Computed values

Cr1 Se2 Te4 W2 [P3m1], ferromagnetic (0001) planes stacked antiferromagnetically by BEEF-vdW -> density of states N(E) averaged over approximately E_F ± 0.4 eV 0.376 states/eV per atom, highest spin magnetic moment among all atomic sites 2.484 μB
Ba2 Hf1 O6 Zr1 [P4/mmm] by DFT-PBEsol -> effective mass of electrons 0.49 m0
SiH₄ (silane) [C2/c] by r²SCAN+D3(BJ) -> onset energy of strong light absorption (abs. coeff. 10/μm) 7.234 eV, reflectance R at λ = 589 nm 5.795 %, index of refraction at 589 nm 1.634, extinction coefficient at 589 nm 0.000, index of refraction at 193 nm 2.089, extinction coefficient at 193 nm 0.000
Co1 Y2 Zn2 [Immm], at a pressure of 15 GPa by PBEsol+DMFT -> largest persistent d-electron local moment in the paramagnet 0.102 μB, maximum short-time (τ = 0) d-shell moment 1.381 μB, ratio of the quasiparticle effective mass to the band mass 1.100
C₁₆H₆F₄N₂O₂ [P2₁/c], at a pressure of 4 GPa by HISS (remark: doubtful) -> direction-averaged hole mass m_h (harmonic mean) 2.964 m0
C4 Cu1 N6 [P4₂/mnm] by PET-OMat-S+D3(BJ) (machine-learned potential) -> formation energy per atom 0.35 eV/atom
C7 Ge8 Si1 [P3m1], (0001) plane strained biaxially by +1.6% by r²SCAN+rVV10 -> atomic volume 14.0 Å^3/atom
Al4As3Sb [R3m] by GFN1-xTB (tight binding) -> atomic volume 22.6 Å^3/atom